Simulation summary

tetragonal In5As2Sb3(100) slab in I-4m2, 6.9 Å thick film / GGA-PBE / mean distance to the nearest neighbour 2.762 Å / distance between the film's outermost nuclei 5.258 Å / shortest distance between two atoms 2.678 Å